First-principles data

At the r²SCAN level, tetragonal SrNiSi [P4/nmm, no. 129] shows a resistivity at 300 K of a square wire 8 nm wide in r2SCAN of 36.6 μΩ cm.